Computed values

## indium selenide InSe2 [C2/m], isolated sheet, 3-layer
HSE03 results
electron affinity χ: 5.06 eV

## lanthanum yttrium oxide La3YO6 [P-6m2], neutral Y_{La} defect (site 2 of 3), cell size N_atoms = 30
RS-DDH results
theoretical largest energy gap near the Fermi level: 4.016 eV
theoretical occupied-unoccupied gap: 4.016 eV

## Cu2Sn3 [R-3c], (0001) surface, 5.2 Å film
r²SCAN results
mean nearest-neighbour (NN) spacing: 2.511 angstrom
extent of the slab's atomic coordinates along the surface normal: 3.906 angstrom
minimum interatomic distance: 2.410 angstrom

## Cr-Ni-Ga compound CrNi14Ga [P4/mmm], neutral Ga_{Ni} defect (site 2 of 5), cell size N_atoms = 32
r²SCAN+rVV10 results
N(E) within ~0.4 eV of E_F: 1.028 states/eV per atom
spin polarisation of the electronic states near the Fermi level: -38.66 %
total magnetization of the cell: 19.26 μB
maximum local spin moment: 2.556 μB